First-principles data

Calculations on aqueous Zr(OSiH3)2(OH)-OSiH3 (before any attack on the bond shown by the dash) with ωB97M-V/SMD//B3LYP-D4 yield a WBI of the Zr–O bond to the leaving group of 0.85, a net atomic charge of the zirconium centre from intrinsic atomic orbitals of 1.85 e, an IAO atomic charge on the departing O atom of -0.94 e, an orbital energy of the HOMO of -10.666 eV and an orbital energy of the possibly diffuse LUMO of 0.577 eV.